crystal & symmetry & case & method & remark & result \\
\hline
2H-aluminum nitride & - & vacant Al site & HSE & - & ε(2-/3-) − E$_{v}$ 2.80 eV; E$_{c}$ − ε(2-/3-) 2.80 eV \\
4H-silicon carbide & P6$_{3}$mc & substitutional As on the Si site next to substitutional B on the C site & HSE & - & ε(+/0) − E$_{v}$ 0.08 eV; E$_{c}$ − ε(+/0) 3.06 eV \\
Ag$_{2}$GeTeS$_{2}$ & Imm2 & substitutional N on the S site & r²SCAN+rVV10 with HSE06 band edges & - & ε(0/-) − E$_{v}$ 0.41 eV; E$_{c}$ − ε(0/-) 0.57 eV \\
bismuth pyrotitanate & C2/m & substitutional Nb on the Ti site & HSE & - & ε(2-/3-) − E$_{v}$ 3.76 eV; E$_{c}$ − ε(2-/3-) 0.10 eV \\
Ag2Al2Te3Se & C2 & Al vacancy & HSE & - & ε(+/0) − E$_{v}$ 0.04 eV; E$_{c}$ − ε(+/0) 2.02 eV; ε(0/-) − E$_{v}$ 0.48 eV; E$_{c}$ − ε(0/-) 1.59 eV; ε(-/2-) − E$_{v}$ 1.02 eV; E$_{c}$ − ε(-/2-) 1.04 eV \\
Zn$_{3}$P$_{2}$S$_{8}$ & P$\bar{4}$n2 & substitutional F on the S site, 8i Wyckoff site with reduced coordinates (0.03, 0.24, 0.37) & r²SCAN with HSE06 band edges & - & ε(+/-) − E$_{v}$ 1.89 eV; E$_{c}$ − ε(+/-) 1.57 eV \\
orpiment (As2S3) & P21/c & As on S's site, site 4e at 0.06 0.71 0.12 & HSE & - & ε(3+/+) − E$_{v}$ 0.45 eV; E$_{c}$ − ε(3+/+) 2.27 eV; ε(+/0) − E$_{v}$ 0.47 eV; E$_{c}$ − ε(+/0) 2.25 eV; ε(0/-) − E$_{v}$ 1.42 eV; E$_{c}$ − ε(0/-) 1.30 eV \\
half-Heusler TiPtGe & F$\bar{4}$3m & substitutional C on the Ge site & HSE & further charges may be stable & ε(2+/0) − E$_{v}$ 0.02 eV; E$_{c}$ − ε(2+/0) 1.61 eV; ε(0/3-) − E$_{v}$ 1.21 eV; E$_{c}$ − ε(0/3-) 0.42 eV; ε(3-/4-) − E$_{v}$ 1.25 eV; E$_{c}$ − ε(3-/4-) 0.37 eV \\
MgHgSi$_{2}$P$_{4}$ & I$\bar{4}$ & vacant P site & r²SCAN with HSE06 band edges & further charges may be stable & ε(3+/+) − E$_{v}$ 0.32 eV; E$_{c}$ − ε(3+/+) 1.87 eV; ε(+/0) − E$_{v}$ 0.85 eV; E$_{c}$ − ε(+/0) 1.35 eV; ε(0/-) − E$_{v}$ 1.00 eV; E$_{c}$ − ε(0/-) 1.20 eV \\
Lu2Si2O7 & C2/m & Zr on Lu's site & HSE & - & ε(+/0) − E$_{v}$ 5.28 eV; E$_{c}$ − ε(+/0) 1.25 eV \\
Ba$_{2}$GeTe$_{2}$Se$_{2}$ & P2$_{1}$/m & interstitial H & r²SCAN+rVV10 with HSE06 band edges & further charges may be stable & ε(+/-) − E$_{v}$ 0.82 eV; E$_{c}$ − ε(+/-) 0.73 eV \\
silicon-I & - & C at a substitutional site next to In at a substitutional site & HSE & - & ε(0/-) − E$_{v}$ 0.11 eV; E$_{c}$ − ε(0/-) 1.04 eV \\